Simulation summary

compound	space group	theory	result
copper(II) hydroxyfluoride	P2_1/c, #14	r2SCAN+U+rVV10	mean Bader charge (Cu) 1.33 e; mean Bader charge (O) -1.21 e; mean Bader charge (H) 0.66 e; mean Bader charge (F) -0.78 e
Mn5Ir	Amm2, #38	r²SCAN	mean Bader charge (Mn) 0.33 e; mean Bader charge (Ir) -1.66 e
LaRhCu4	Cmmm, #65	r²SCAN	mean Bader charge (La) 1.53 e; mean Bader charge (Rh) -0.77 e; mean Bader charge (Cu) -0.19 e
RbPb2NpBr8	P2/m, #10	r2SCAN+U	mean Bader charge (Rb) 0.85 e; mean Bader charge (Pb) 1.25 e; mean Bader charge (Np) 2.01 e; mean Bader charge (Br) -0.67 e
La2CuHfS5	Cmc2_1, #36	r²SCAN	mean Bader charge (La) 1.85 e; mean Bader charge (Cu) 0.45 e; mean Bader charge (Hf) 2.06 e; mean Bader charge (S) -1.24 e
GdCrI6	C2, #5	r2SCAN+U+rVV10	mean Bader charge (Gd) 1.86 e; mean Bader charge (Cr) 1.26 e; mean Bader charge (I) -0.52 e
K2LiP	Cmcm, #63	r2SCAN+rVV10	mean Bader charge (K) 0.72 e; mean Bader charge (Li) 0.84 e; mean Bader charge (P) -2.28 e
Ca3Hf2ZrN6	C2/m, #12	r²SCAN	mean Bader charge (Ca) 1.43 e; mean Bader charge (Hf) 2.37 e; mean Bader charge (Zr) 2.32 e; mean Bader charge (N) -1.89 e
LuIn2Sn	P4/mmm, #123	r²SCAN	mean Bader charge (Lu) 1.46 e; mean Bader charge (In) -0.36 e; mean Bader charge (Sn) -0.74 e
PdZnAl4	I41/amd	r²SCAN	mean Bader charge (Pd) -3.63 e; mean Bader charge (Zn) -2.42 e; mean Bader charge (Al) 1.51 e
SrCuVTe3	P2_1/m, #11	r2SCAN+rVV10	mean Bader charge (Sr) 1.46 e; mean Bader charge (Cu) 0.17 e; mean Bader charge (V) 1.18 e; mean Bader charge (Te) -0.94 e
RbScSiSe4	P2_1/m, #11	r2SCAN+rVV10	mean Bader charge (Rb) 0.83 e; mean Bader charge (Sc) 1.82 e; mean Bader charge (Si) 2.29 e; mean Bader charge (Se) -1.23 e
LaAg2MnCl8	P-1, #2	r2SCAN+U+rVV10	mean Bader charge (Ag) 0.63 e; mean Bader charge (La) 2.14 e; mean Bader charge (Mn) 1.59 e; mean Bader charge (Cl) -0.62 e
TaNiZn	Pmma, #51	r²SCAN	mean Bader charge (Ta) 0.97 e; mean Bader charge (Ni) -0.70 e; mean Bader charge (Zn) -0.27 e
Mn2Co	Cmcm, #63	r²SCAN	mean Bader charge (Mn) 0.26 e; mean Bader charge (Co) -0.52 e
RaReO4	I4_1/a, #88	r²SCAN	mean Bader charge (Ra) 1.73 e; mean Bader charge (Re) 2.64 e; mean Bader charge (O) -1.09 e
TlLuP2S6	P2_1, #4	r²SCAN	mean Bader charge (Tl) 0.69 e; mean Bader charge (Lu) 2.02 e; mean Bader charge (P) 1.39 e; mean Bader charge (S) -0.92 e
TiGeF6	Fm-3m, #225	r2SCAN+U	mean Bader charge (Ti) 2.59 e; mean Bader charge (Ge) 1.67 e; mean Bader charge (F) -0.71 e
CuTi4N2S	P-6m2	r²SCAN	mean Bader charge (Cu) -1.10 e; mean Bader charge (Ti) 1.56 e; mean Bader charge (N) -1.90 e; mean Bader charge (S) -1.34 e
Ca2H3Cl	P-3m1	r²SCAN	mean Bader charge (Ca) 1.50 e; mean Bader charge (H) -0.72 e; mean Bader charge (Cl) -0.85 e
Ba2Cu15Zn2	R-3m, #166	r²SCAN	mean Bader charge (Ba) 1.17 e; mean Bader charge (Cu) -0.18 e; mean Bader charge (Zn) 0.17 e
Li2AuIn	F-43m, #216	r²SCAN	mean Bader charge (Li) 0.86 e; mean Bader charge (Au) -1.62 e; mean Bader charge (In) -0.10 e
Eu5Ru2O12	C2/m, #12	r²SCAN	mean Bader charge (Eu) 2.09 e; mean Bader charge (Ru) 1.97 e; mean Bader charge (O) -1.20 e
ZrV6Ge6	P6/mmm, #191	r²SCAN	mean Bader charge (Zr) 1.51 e; mean Bader charge (V) 0.68 e; mean Bader charge (Ge) -0.93 e